First-principles data

Within r²SCAN with HSE06 band edges, a N_O center in Ga2 O9 Y4 (P21/c, monoclinic) (site 4e at 0.32 0.73 0.39, in the growth that favours it most) is found to have a formation energy with Fermi level in mid gap of 2.32 eV.